DFT results

r2SCAN meta-GGA run on Os (space group P63/mmc), Re migration by the vacancy mechanism, on Os's site, paired with a vacancy of Os finished: QTAIM (Bader) net atomic charge of Re at the saddle point = 0.46 e, μ(Re) at the transition state = 0 μB, relaxation volume ΔV_rel at the transition state = -0.2 Å^3, nearest rhenium-osmium distance at the transition state = 2.67 Å